[BEEF-vdW on rev-vdW-DF2 geometries] bare (110)-oriented NiAl surface, ordered monolayer of the phosphonic acid C4H11O3P (R-PO(OH)2 → RPO3H* + ½ H2, R = butyl) (remark: this kind of calculation missed its lab check): coverage Γ with the lowest energy per adsorbed molecule (3.46 or 4.33) = 4.33 molecules/nm²
[r2SCAN+rVV10 on rev-vdW-DF2 geometries] bare tetragonal SrTiO3(001), TiO2-ended, ordered monolayer of the thiol C18H38S (R-SH → RS* + H*, R = octadecyl, H* on a surface anion) (remark: this kind of calculation missed its lab check; at one density or more, protons moved, so the layer isn't quite the equation's product): coverage Γ with the lowest energy per adsorbed molecule (3.3 or 4.95) = 4.95 molecules/nm²
[r2SCAN+rVV10 on rev-vdW-DF2 geometries] bare rutile GeO2(110), ordered monolayer of the sulfonic acid C12H26O3S (R-SO3H → RSO3* + H*, R = dodecyl, H* on a surface anion) (remark: this kind of calculation missed its lab check; sensitive to the slab's thickness; at one density or more, not every molecule is bonded to the surface): most stable coverage by energy per molecule (among 2.8, 3.74 and 4.2) = 2.80 molecules/nm²
[rev-vdW-DF2] bare Rh(111) substrate, ordered monolayer of the carboxylic acid C13H23F3O2 (R-COOH → RCOO* + ½ H2, R = 12,12,12-trifluorododecyl) (remark: this kind of calculation missed its lab check): most stable coverage by energy per molecule (among 3.22, 4.02 and 4.6) = 4.02 molecules/nm²
[rev-vdW-DF2] bare Al(111) substrate, ordered monolayer of the amine C10H6F17N (R-NH2 → RNH2*, R = 1H,1H,2H,2H-perfluorodecyl) (remark: this kind of calculation missed its lab check): most stable coverage by energy per molecule (among 2.42, 2.9 and 3.63) = 2.42 molecules/nm²
[r2SCAN+rVV10 on rev-vdW-DF2 geometries] bare AlN(10-10), ordered monolayer of the carboxylic acid C7HF5O2 (R-COOH → RCOO* + H*, R = pentafluorophenyl, H* on a surface anion) (remark: this kind of calculation missed its lab check): most stable coverage by energy per molecule (among 2.59, 3.24 and 4.32) = 3.24 molecules/nm²
[BEEF-vdW on rev-vdW-DF2 geometries] Ge(111) surface whose outermost atoms are each bonded to one terminal H, ordered monolayer of the alkene C8H8 (Ge-H* + R-CH=CH2 → Ge-CH2CH2R*, R = phenyl) (remark: this kind of calculation missed its lab check): coverage Γ with the lowest energy per adsorbed molecule (3.61 or 4.81) = 3.61 molecules/nm²
[BEEF-vdW on rev-vdW-DF2 geometries] bare wurtzite ZnO(101̄0), ordered monolayer of the carboxylic acid C19H38O2 (R-COOH → RCOO* + H*, R = octadecyl, H* on a surface anion) (remark: this kind of calculation missed its lab check): most stable coverage by energy per molecule (among 2.98, 3.98 and 4.47) = 2.98 molecules/nm²
[BEEF-vdW on rev-vdW-DF2 geometries] bare Cu(100) substrate, ordered monolayer of the carboxylic acid C12H25NO2 (R-COOH → RCOO* + ½ H2, R = 11-aminoundecyl) (remark: this kind of calculation missed its lab check): most stable coverage by energy per molecule (among 3.94, 4.51 and 5.26) = 4.51 molecules/nm²
[rev-vdW-DF2] bare (100)-oriented ZrN surface, ordered monolayer of the carboxylic acid C9H18O2 (R-COOH → RCOO* + ½ H2, R = octyl) (remark: this kind of calculation missed its lab check): most stable coverage by energy per molecule (among 3.18, 3.82 and 4.77) = 4.77 molecules/nm²
[rev-vdW-DF2] bare rutile TiO2(110), ordered monolayer of the carboxylic acid C12H24O3 (R-COOH → RCOO* + H*, R = 11-hydroxyundecyl, H* on a surface anion) (remark: this kind of calculation missed its lab check; sensitive to the slab's thickness; at one density or more, not every molecule is bonded to the surface; at one density or more, protons moved, so the layer isn't quite the equation's product): most stable coverage by energy per molecule (among 2.61, 3.49 and 5.23) = 2.61 molecules/nm²
[r2SCAN+rVV10 on rev-vdW-DF2 geometries] bare (1̄11)-oriented monoclinic ZrO₂ surface, ordered monolayer of the carboxylic acid C12H24O3 (R-COOH → RCOO* + H*, R = 11-hydroxyundecyl, H* on a surface anion) (remark: this kind of calculation missed its lab check): coverage Γ with the lowest energy per adsorbed molecule (2.25 or 4.51) = 2.25 molecules/nm²
[r2SCAN+rVV10 on rev-vdW-DF2 geometries] bare θ-TaN(0001), ending in Ta, ordered monolayer of the carboxylic acid C11H5F17O2 (R-COOH → RCOO* + ½ H2, R = 1H,1H,2H,2H-perfluorodecyl) (remark: this kind of calculation missed its lab check; at one density or more, a carboxylate has bent over, and binds through its carbon too): most stable coverage by energy per molecule (among 2.69, 3.36 and 3.84) = 2.69 molecules/nm²
[BEEF-vdW on rev-vdW-DF2 geometries] bare (110)-oriented RuAl surface, ordered monolayer of the sulfonic acid C6H6O3S (R-SO3H → RSO3* + ½ H2, R = phenyl) (remark: this kind of calculation missed its lab check; r2SCAN+rVV10's magnetism here may be an artefact; at one density or more, a ring has leant over, and binds through its carbons): coverage Γ with the lowest energy per adsorbed molecule (3.19 or 3.99) = 3.99 molecules/nm²
[rev-vdW-DF2] bare Ag(111), ordered monolayer of the carboxylic acid C7HF5O2 (R-COOH → RCOO* + ½ H2, R = pentafluorophenyl) (remark: this kind of calculation missed its lab check): most stable coverage by energy per molecule (among 2.78, 3.47 and 3.97) = 3.97 molecules/nm²
[rev-vdW-DF2] Si(111), with one OH on each top Si atom, ordered monolayer of the aminosilane C14H16F17NSi (O-H* + R-SiMe2(NMe2) → O-SiMe2R* + HNMe2, R = 1H,1H,2H,2H-perfluorodecyl) (remark: this kind of calculation missed its lab check): most stable coverage by energy per molecule (among 2.23, 2.61 and 3.13) = 2.23 molecules/nm²